Simulation summary

formula, symmetry, system, theory, remark, result
PtAuAg2, C2/m, -, HSE06, -, calculated VBM–CBM gap 0.00 eV
FeZnO3, R-3, "Cd substituting for Zn, 1 in 8", r2SCAN, -, unit-cell parameter a 5.040 Å; c lattice constant 13.86 Å; change in cell volume per atom 2.232 %
CoCrFeO4, Imma, "Ni substituting for Fe, 1 in 4", r2SCAN, not the ground state, substitution energy 1.60 eV
MgScIrNi, F-43m, -, r2SCAN, -, calculated VBM–CBM gap 0.00 eV
Pt4Pd4Zn, I4/mmm, "(110)-oriented surface, 5.8 Å slab", WC, -, electronic DOS in a window of about ±0.2 eV centered on the Fermi energy 1.386 states/eV per atom
Pt2NiZn, P4/mmm, "point defect Cu(Ni), 1/8 substitution", r2SCAN, -, unit-cell parameter a 3.929 Å; c lattice constant 3.538 Å; avg. dopant–NN distance (12 neighbors) 2.696 Å; change in cell volume per atom 0.967 %
La5Ag2In, I4/mcm, "point defect Ag(La)^0 (14-fold site), 32-atom supercell", r2SCAN, -, mean outward relaxation of the nearest neighbours around the defect -0.103 Å; maximum change in position of a host atom 0.256 Å
VMn5Ga4, P4/mmm, -, PBEsol, -, bulk elastic modulus 146 GPa
TaNb5Ir2, P-4m2, "point defect V(Nb)^0 (site 1 of 2), 32-atom cell, μ_i = μ_i(pure element)", r2SCAN, -, ΔE_f 3.30 eV
BaMg2InGa, I4mm, "point defect C(i)^0, 25-atom supercell", MS-PBEl, -, electronic DOS in a window of about ±0.4 eV centered on the Fermi energy 0.480 states/eV per atom
Pd3Se2, R3, "S substituting for Se, 1 in 14", HSE06, -, electronic DOS in a window of about ±0.4 eV centered on the Fermi energy 0.293 states/eV per atom
Ba2Zn2SiSn, P-6m2, -, PBEsol, -, min. optical phonon freq. at Γ (imag. as negative) 61.67 cm⁻¹
Rb2TiF5, Immm, "(010)-oriented surface, 9.5 Å slab", LDA, -, electron work function 2.46 eV
VCr2Mn, F-43m, "(110) surface, 8.0 Å film", r2SCAN, "doubtful: the run may have ended in a false, metastable or unconverged electronic or spin state", mean NN distance 2.513 Å; film thickness t from the outermost nuclear positions 6.793 Å; separation of the closest pair of atoms 2.457 Å
CsTl3K4S4, Pm, -, HSE06, doubtful: it includes the strain energy of another functional's geometry, formation energy per atom -0.82 eV/atom
ScFe3, R-3m, "point defect Al(Fe) (site 2 of 3), Al doping level: 2.78%", r2SCAN, -, electronic DOS in a window of about ±0.4 eV centered on the Fermi energy 0.725 states/eV per atom; spin polarisation in the vicinity of the Fermi level -49.08 %; total spin moment per cell 71.53 μB; largest on-site spin moment 2.655 μB
SrRuOsO6, P312, "point defect N(O), N doping level: 16.7%", evGW0@r2SCAN, doubtful, calculated largest E_g near the Fermi energy 0.747 eV; calculated HOMO-LUMO energy gap ΔE_HL 0.747 eV
Ga3AlAs3Sb, R3m, "neutral Sb-on-As antisite (site 2 of 6), 48-atom cell", rev-vdW-DF2, -, calculated HOMO-LUMO energy gap ΔE_HL 0.000 eV
Yb3Co, Pnma, -, PBEsol, -, electronic DOS in a window of about ±0.4 eV centered on the Fermi energy 8.780 states/eV per atom
SrLaAgS2Te, Cmcm, -, PBEsol, -, formation energy per atom -1.51 eV/atom
BeZnTeS, Cm, -, PET-MAD-S 1.6 (machine-learned potential), -, volume 21.0 A^3/atom
Ti6CuGa2, P-62m, "(10-10)-oriented surface, 18.8 Å slab", PET-MAD-S 1.6 (machine-learned potential), -, surface energy 2.21 J m-2
PdAu2, R-3m, -, HSE06, -, calculated VBM–CBM gap 0.00 eV
ZrNbCN, Pmm2, "point defect V(Nb)^0 (next to 4 C and 2 N), 32-atom supercell", HSE12s, -, electronic DOS in a window of about ±0.4 eV centered on the Fermi energy 0.252 states/eV per atom
BaCuBi, I41md, -, HISS, doubtful, calculated VBM–CBM gap 0.47 eV
Be2HgZnS4, Cm, "neutral Hg vacancy, 32-atom cell", r2SCAN, -, mean outward relaxation of the nearest neighbours around the defect -0.250 Å; maximum change in position of a host atom 0.388 Å
Fe4CoNi2, Fmm2, -, PBEsol, -, electronic DOS in a window of about ±0.4 eV centered on the Fermi energy 1.095 states/eV per atom; spin polarisation in the vicinity of the Fermi level -28.23 %; largest on-site spin moment 2.587 μB
NiBi, Cmcm, "(100)-oriented surface, 5.5 Å slab", PBEsol, -, surface energy 0.92 J m-2
HfZr2Ga2, P4/mbm, "(100)-oriented surface, 7.2 Å slab", r2SCAN, -, mean NN distance 2.709 Å; film thickness t from the outermost nuclear positions 5.910 Å; separation of the closest pair of atoms 2.569 Å
MgLaZnIn, F-43m, "(110)-oriented surface, 7.7 Å slab", r2SCAN+SOC, doubtful, electron work function 3.69 eV
K3AuSn4, Pmmn, "point defect He(i)^0, 32-atom supercell", HSE06, -, calculated largest E_g near the Fermi energy 0.797 eV; calculated HOMO-LUMO energy gap ΔE_HL 0.797 eV
Mg2Ir2Si, P4/mbm, "(100) surface, 6.1 Å film", r2SCAN+SOC, -, surface energy 1.90 J m-2